First-principles data

GGA-PBEsol predicts that the (11-20) facet of PtNi2Cu3 (P3m1, #156) (7.8 Å film) has an E_surf of 2.16 J/m2. r²SCAN gives the (110) facet of Ta3Nb4Mn (P4/mmm, #123) (11.3 Å film) (remark: doubtful: the cells may be in different spin or electronic states, so their differences needn't come from the stated change) an E_surf of 2.43 J/m2. r²SCAN+D3(BJ)-ATM predicts that the (110) facet of Ti2Mo2Ru (I4/mmm, #139) (4.4 Å film) has an E_surf of 2.91 J/m2. PET-OMat-S (machine-learned potential) gives the (110) surface of Sc5Pt4Sn (P4/mmm) (9.2 Å film) an E_surf of 0.99 J/m2. HSE12s gives the (001) facet of Ba2AuO4 (I4/mmm, #139) (19.3 Å film) (remark: doubtful: it includes the strain energy of another functional's geometry) an E_surf of 0.54 J/m2. GGA-PBEsol gives the (010) facet of Bi3AsSe3 (P21/m, #11) (10.5 Å film) an E_surf of 0.49 J/m2. r²SCAN predicts that the (0001) facet of Ta2W (P-3m1, #164) (8.5 Å film) has an E_surf of 3.02 J/m2. GGA-PBEsol predicts that the (100) facet of AuGa (Pnma, #62) (6.1 Å film) has an E_surf of 0.98 J/m2. PET-OMat-S (machine-learned potential) predicts that the (100) facet of B19 TiPd (Pmma, #51) (11.3 Å film) has an E_surf of 1.60 J/m2. GGA-PBEsol predicts that the (110) facet of CoNiZnGe (F-43m, #216) (8.1 Å film) has an E_surf of 1.28 J/m2. SCAN+rVV10 predicts that the (001) facet of TiNbSi4 (C2/m, #12) (21.5 Å film) (remark: doubtful: it includes the strain energy of another functional's geometry) has an E_surf of 1.83 J/m2. MS-B86bl gives the (100) facet of TaZn8 (I4/mmm, #139) (16.3 Å film) (remark: doubtful: it includes the strain energy of another functional's geometry) an E_surf of 0.85 J/m2. HSE03 predicts that the (110) facet of VPd2Zn (P4/mmm, #123) (5.8 Å film) (remark: doubtful: it includes the strain energy of another functional's geometry) has an E_surf of 1.68 J/m2. PET-MAD-S 1.6 (machine-learned potential) predicts that the (11-20) surface of Ti3VAl2N2 (P3m1) (7.3 Å film) has an E_surf of 2.42 J/m2. GGA-PBEsol predicts that the (10-11) facet of Co3Si2 (P-3m1, #164) (8.0 Å film) has an E_surf of 2.36 J/m2. TM predicts that the (110) facet of In2GaTe3 (I4/mmm, #139) (12.1 Å film) (remark: doubtful: it includes the strain energy of another functional's geometry) has an E_surf of 0.28 J/m2. r²SCAN+D3(BJ)-ATM gives the (100) facet of NaAg2AsO4 (I-42m, #121) (9.9 Å film) an E_surf of 0.81 J/m2. r²SCAN+SOC gives the (110) surface of Nb2RuTe4 (C2/m) (7.1 Å film) (remark: doubtful: it includes the strain energy of another functional's geometry) an E_surf of 0.63 J/m2. SevenNet-0 (machine-learned potential) gives the (100) facet of double perovskite Sr2IrCuO6 (10.6 Å film) (remark: not the ground state) an E_surf of 0.68 J/m2. HSE12 gives the (100) facet of MnCo4Ni4 (I4/mmm, #139) (11.1 Å film) (remark: doubtful: it includes the strain energy of another functional's geometry) an E_surf of 1.94 J/m2. GGA-PBEsol gives the (100) facet of IrAgGe2 (Pmn21, #31) (7.4 Å film) an E_surf of 1.00 J/m2. r²SCAN predicts that the (001) surface of Cs2IrOCl5 (Cmcm) (4.3 Å film) has an E_surf of 0.12 J/m2. GGA-PBEsol predicts that the (110) facet of NiAgAl2 (P4/mmm, #123) (12.3 Å film) has an E_surf of 1.36 J/m2. HSE gives the (001) facet of PbF3 (Fm-3m, #225) (13.5 Å film) an E_surf of 0.17 J/m2.